First-principles data

Compound & Symmetry & System & Theory & Remark & Result \\
\hline
gas-phase abstraction Co(tmeda)Cl2 + CH3 → Co(CH3N(CH3)CH2CHN(CH3)CH3)Cl2 + CH4 & - & tmeda: tetramethylethylenediamine & ωB97M-V//ωB97X-D3(BJ) & this method missed its lab check on transition metals' reaction enthalpies; spin-contaminated & reaction enthalpy at 298 K -42.6 kJ/mol; Gibbs energy of reaction at 100 °C and 1 bar -45.7 kJ/mol; Gibbs energy of reaction at 200 °C and 1 bar -46.0 kJ/mol; Gibbs energy of reaction at 300 °C and 1 bar -46.1 kJ/mol; Gibbs energy of reaction at 400 °C and 1 bar -46.1 kJ/mol \\
gas-phase reaction SnEt2 → SnEt + Et & - & - & ωB97M(2)//PBE0-D3(BJ) & - & bond dissociation enthalpy at 298 K 216.8 kJ/mol \\
clean (110) surface of NiAl & - & Cl atom (in Cl2Ga; bonded to Ga, and to Al of the surface) of reacted GaCl3 (split into Cl2Ga (on Al and Ni) and Cl (on Al and Ni)), coverage 1.08 per nm² & RPBE ΔSCF on r²SCAN+rVV10 geometries & its lab check passed, but had no case like this; other products may be lower & core-level Cl 2p3/2 binding energy (from the Fermi level, calibrated to one measured line) 198.64 eV \\
gas-phase reaction Mo(acac)3 → Mo(acac)2 + acac & - & acac: acetylacetonate & a collision-limit estimate on PBE0-D3(BJ) with Lindemann falloff & not checked against measurements & log10 of an upper bound on the rate constant in s⁻¹ (300 °C, in 100 Pa of N2) -13.5 \\
Mg and Hf co-doped wurtzite GaN (8.33% and 8.33% of cation sites, respectively) & - & (0001) film at 0% biaxial strain, one quasi-random Ga40Mg4Hf4N48 cell, single domain & DFT (LDA) & not checked against measurements & piezoelectric constant e33 1.30 C/m²; piezoelectric constant e31 -0.53 C/m²; piezoelectric constant e15 -0.31 C/m²; piezoelectric constant e31,f of a clamped film -0.97 C/m² \\
SiMe3Cl adsorbed on GaN(0001), with NH2 on three in four of the top Ga atoms and NH3 on the rest & - & coverage 0.95 per nm², intact & ωB97M-V//r²SCAN+rVV10 & not checked against measurements; the slab has an unscreened polarization field & adsorption energy (negative if bound) -0.47 eV \\
transition state of the gas-phase silylation Pt(acac)2 + SiH4 → Pt(SiH3)(acac) + Hacac & - & singlet path, step 2 of 2; Hacac: acetylacetone (enol), acac: acetylacetonate & ωB97X-D3(BJ) & - & H-O distance (bond that the reaction forms) 1.90 Å; H-O Mayer bond order (bond that the reaction forms) 0.05 \\
gaseous Mo(acac)2⁺ & - & quartet, cation of: bis(acetylacetonato)molybdenum & ωB97X-D3(BJ) & - & zero-point energy 6.185 eV \\
MoOCl4 adsorbed on Mo(110) precovered with 8.0 Cl per nm² & - & 1.12 nm² cell & rev-vdW-DF2 & the layer rearranges into a higher form than its reference, and a lower one may exist; an adsorbed state may be short-lived & net Bader charge on the adsorbate -1.22 e; work function change on adsorption 0.85 eV; highest harmonic wavenumber of the adsorbate 469 cm-1 \\
gas-phase reaction Ta(OEt)5 → Ta(OH)(OEt)4 + C2H4 & - & - & ωB97M-V//PBE0-D3(BJ) & not checked against measurements & activation enthalpy at 298 K (one step) 257.4 kJ/mol; Gibbs energy of activation at 298 K and 1 bar (one step) 257 kJ/mol; Gibbs energy of activation at 500 K and 1 bar (one step) 256 kJ/mol; Gibbs energy of activation at 700 K and 1 bar (one step) 255 kJ/mol \\
Li2MgTl & Fm-3m & r2SCAN structure & DFT-HSE06 & - & product ρλ of resistivity and mean free path (constant mean free path) 11.4 ×10⁻¹⁶ Ω m² \\
loss of one F atom from adsorbed PF2 to the Al/Ir-terminated IrAl(110) surface, leaving PF* and F* & - & - & r²SCAN+rVV10//rev-vdW-DF2 & the same calculation in rev-vdW-DF2 missed its lab check; the saddle has no imaginary mode on a rigid slab; an earlier saddle may be higher & activation barrier from the adsorbed reactant 0.53 eV \\
tetragonal tungsten silicide (WSi2) & I4/mmm & freestanding (110) thin film (t = 1.14 nm), 5 atomic layers, 300 K, current along [1-1-1] & PBEsol + non-self-consistent spin-orbit coupling on rescaled r²SCAN geometries & not checked against measurements & ballistic conductance per width (Fermi level shifted by -0.2 eV) 7.15 G₀/nm; ballistic conductance per width (Fermi level shifted by -0.1 eV) 7.48 G₀/nm; ballistic conductance per width (Fermi level shifted by +0.1 eV) 5.54 G₀/nm; ballistic conductance per width (Fermi level shifted by +0.2 eV) 5.70 G₀/nm \\
the gas-phase dissociative ionization e⁻ + HfF2(OH)2 → HfF(OH)2⁺ + F + 2 e⁻ & - & - & PBE0-D3(BJ)//ωB97X-D3(BJ) & not checked against measurements & thermochemical threshold energy at 0 K 13.67 eV \\
Si-face 4H-SiC(0001) with 1 ML of H in on-top sites & - & O atom (in OH; bonded to H, and to Si of the surface; accepting an H bond from O) of reacted O2 (split into 2 × OH (with H from the slab, on Si)), coverage 1.02 per nm² & r²SCAN on r²SCAN+rVV10 geometries & other products may be lower & Bader charge of O (ground state) -1.46 e; Bader charge of O (with the core hole, counting its charge) -0.86 e; adsorbate's gain of Bader electrons with the core hole (which overstates the charge transfer) 0.20 \\
neutral complex [TiO(CHO2)(OH)(H2O)3] in water & - & distorted octahedral, singlet, ligand bound by 1 carboxyl O; ligand, in any protonation state: formate & ωB97M-V/SMD//B3LYP-D4 with no outer waters & - & intrinsic atomic orbital charge on Ti 1.38 e; intrinsic atomic orbital charge on the CHO2 ligand -0.59 e; mean intrinsic atomic orbital charge per water ligand 0.12 e; intrinsic atomic orbital charge on the oxo ligand -0.69 e; intrinsic atomic orbital charge on the hydroxide ligand -0.45 e; intrinsic atomic orbital charge on the most positive H 0.442 e \\
N on O's site in amorphous InGaZnO4 & - & at an O site originally bonded to Ga at 1.83 Å, In at 2.11 Å, In at 2.18 Å, In at 2.27 Å & HSE06 (relaxed in HSE06) & a learned potential made the glass; not checked against measurements, and a related check on crystals missed; one site in one model & transition level below conduction band (+1/0) 0.62 eV; transition level below conduction band (0/-1) 1.26 eV; transition level above valence band (+1/-1) 1.58 eV; transition level above valence band (+1/0) 1.90 eV; transition level above valence band (0/-1) 1.26 eV \\
monoclinic ZrO2, space group P21/c, with Al on 9.38% and V on 9.38% of cation sites & - & stress-free, one quasi-random Zr26Al3V3O64 cell & DFT-HSE06 & not checked against measurements & mean optical permittivity 4.56 \\
fully passivated Si(100)-2×1 with one NH2 on each dimer atom along one side of the row and one H on each along the other & - & band of the rock of NH2 bonded to Si (4 modes per cell), 1.2 nm² cell & DFT-PBEsol & not checked against measurements; rough, from few k-points & infrared intensity (per cell, summed over both in-plane directions) 400 km/mol \\
gas-phase electron-impact dissociative ionization e + Co(SiCl3)(CO) → Co(CO)⁺ + SiCl3 + 2e & - & - & B2GP-PLYP-D3(BJ)//ωB97X-D3(BJ) & not checked against measurements & thermochemical threshold energy at 0 K 9.87 eV \\
bare Cu(111) surface & - & RuO4 adsorbed on a full inhibitor layer of 2,2,6,6-tetramethyl-3,5-heptanedione (enol) (bound by Hthd → C11H19O2* + ½ H2; 1.3 per nm²), less one molecule per cell,, 1.48 nm² cell & r²SCAN+rVV10 & a better pose may have been missed; the inhibitors move aside, over an unknown barrier & shortest distance from the molecule's O to the surface's Cu 1.97 Å; height of the precursor's Ru above the undisturbed layer's top heavy atom -2.7 Å; net Bader charge of the adsorbed molecule -2.06 e \\
CH3CH2OH* → CH2CH2OH* + H* on Ni(111) & - & - & optB88-vdW//rev-vdW-DF2 & not checked against measurements & reaction energy (each species adsorbed separately) 0.19 eV \\
the gas-phase reaction Hf(NMe2)3(OEt) → Hf(NMe2)2(OEt) + NMe2 & - & - & a collision-limit estimate on r²SCAN-D4//PBE0-D3(BJ) & not checked against measurements & log10 of an upper bound on the high-pressure rate constant in s⁻¹ (200 °C) -20.5; log10 of an upper bound on the high-pressure rate constant in s⁻¹ (300 °C) -13.5; log10 of an upper bound on the high-pressure rate constant in s⁻¹ (400 °C) -8.6 \\
substrate-free Hf0.5Zr0.5O2 film with a thickness of 8 cation layers, cut parallel to the (011) plane of the polar Pca21 crystal & - & polar axis c, Hf and Zr in alternate planes, with 1 × (O²⁻ added on the positive face and O²⁻ taken off on the negative face) per 37 Å² cell & one-shot HSE06 on r²SCAN+rVV10 orbitals and geometries & this method missed its lab check; it may have no barrier to the lower form; only metastable; the k-mesh can miss a band edge & ionisation energy (from the bulk band edge, polarization's positive face) 7.98 eV; ionisation energy (from the bulk band edge, polarization's negative face) 6.52 eV \\